{"formula": "hydroxylated MgO(111), with 13.1 bridging OH per nm²", "case": "reaction OH* + aniline → NHPh* + H2O (surface group's replacement), 0.91 nm² cell", "xc": "ωB97M-V//r2SCAN+rVV10", "remark": "not checked against measurements; the product isn't quite the equation's", "reaction energy with both reactants and products at infinite separation [eV]": 0.99, "energy of reaction from isolated reactants to adsorbed products, before any product desorbs [eV]": 2.04}